monoclinic Cr1 F8 Na1 Sr2 (space group P21/c) by r2SCAN+U -> single-crystal elastic constant C11 70.0 GPa, single-crystal elastic constant C12 47.7 GPa, single-crystal elastic constant C13 28.9 GPa, single-crystal elastic constant C22 112 GPa, single-crystal elastic constant C23 34.8 GPa, single-crystal elastic constant C33 112 GPa
tetragonal Ca7 Mg1 Zn2 (space group I4/mmm) by DFT (r2SCAN) -> single-crystal elastic constant C11 32.1 GPa, single-crystal elastic constant C12 24.5 GPa, single-crystal elastic constant C13 13.9 GPa, single-crystal elastic constant C33 41.4 GPa, single-crystal elastic constant C44 11.8 GPa, single-crystal elastic constant C66 22.9 GPa
orthorhombic Ba2 Pd1 (space group Pnma) by DFT (r2SCAN) (remark: elastically unstable) -> single-crystal elastic constant C11 27.9 GPa, single-crystal elastic constant C12 17.5 GPa, single-crystal elastic constant C13 15.6 GPa, single-crystal elastic constant C22 26.6 GPa, single-crystal elastic constant C23 11.1 GPa, single-crystal elastic constant C33 17.9 GPa
C4H10K2O12P4Zn2 (space group P-1) by r2SCAN+rVV10 -> single-crystal elastic constant C24 -2.2 GPa, single-crystal elastic constant C25 0.4 GPa, single-crystal elastic constant C26 -2.4 GPa, single-crystal elastic constant C34 2.4 GPa, single-crystal elastic constant C35 -5.2 GPa, single-crystal elastic constant C36 -0.9 GPa
orthorhombic Bi3 Mn1 Rh1 (space group Cmmm) by r2SCAN+rVV10 -> single-crystal elastic constant C44 4.7 GPa, single-crystal elastic constant C55 18.1 GPa, single-crystal elastic constant C66 7.0 GPa
MgGa2HfO6 (space group R3) by DFT (r2SCAN) -> single-crystal elastic constant C15 -4.9 GPa
tetragonal Al1 Hf2 Pt9 (space group P4/mmm) by DFT (r2SCAN) -> single-crystal elastic constant C11 345 GPa, single-crystal elastic constant C12 201 GPa, single-crystal elastic constant C13 200 GPa, single-crystal elastic constant C33 344 GPa, single-crystal elastic constant C44 130 GPa, single-crystal elastic constant C66 130 GPa
triclinic Ag5 B2 F12 (space group P-1) by DFT (r2SCAN) -> single-crystal elastic constant C45 3.2 GPa, single-crystal elastic constant C46 0.0 GPa, single-crystal elastic constant C56 0.6 GPa
MgHf2Rh2 (space group P4/mbm) by DFT (r2SCAN) -> single-crystal elastic constant C11 182 GPa, single-crystal elastic constant C12 131 GPa, single-crystal elastic constant C13 104 GPa, single-crystal elastic constant C33 249 GPa, single-crystal elastic constant C44 44.5 GPa, single-crystal elastic constant C66 53.1 GPa
tetragonal Cu3 Pd1 Pt2 (space group P4/mmm) by DFT (r2SCAN) -> single-crystal elastic constant C11 288 GPa, single-crystal elastic constant C12 148 GPa, single-crystal elastic constant C13 182 GPa, single-crystal elastic constant C33 211 GPa, single-crystal elastic constant C44 97.2 GPa, single-crystal elastic constant C66 56.2 GPa
orthorhombic lanthanum yttriate (space group Pnma) by DFT (r2SCAN) -> single-crystal elastic constant C11 258 GPa, single-crystal elastic constant C12 101 GPa, single-crystal elastic constant C13 108 GPa, single-crystal elastic constant C22 188 GPa, single-crystal elastic constant C23 103 GPa, single-crystal elastic constant C33 242 GPa
Ba3YSb3 (space group C2/c) by r2SCAN+rVV10 -> single-crystal elastic constant C44 24.2 GPa, single-crystal elastic constant C55 18.5 GPa, single-crystal elastic constant C66 16.7 GPa, single-crystal elastic constant C15 -6.3 GPa, single-crystal elastic constant C25 1.5 GPa, single-crystal elastic constant C35 -1.6 GPa
hexagonal Ge2 In3 La3 Pt1 (space group P-62m) by DFT (r2SCAN) -> single-crystal elastic constant C11 103 GPa, single-crystal elastic constant C12 57.1 GPa, single-crystal elastic constant C13 51.4 GPa, single-crystal elastic constant C33 140 GPa, single-crystal elastic constant C44 57.0 GPa
Ag2Zn(SCN)4 (space group C2/c) by DFT (r2SCAN) -> single-crystal elastic constant C46 0.0 GPa
orthorhombic B4 Os1 Pu1 (space group Pbam) by DFT (r2SCAN) -> single-crystal elastic constant C44 195 GPa, single-crystal elastic constant C55 215 GPa, single-crystal elastic constant C66 219 GPa
monoclinic strontium metaphosphate (SrP2O6) (space group P21/c) by DFT (r2SCAN) -> single-crystal elastic constant C44 27.8 GPa, single-crystal elastic constant C55 34.0 GPa, single-crystal elastic constant C66 29.4 GPa, single-crystal elastic constant C15 1.2 GPa, single-crystal elastic constant C25 -1.7 GPa, single-crystal elastic constant C35 -1.6 GPa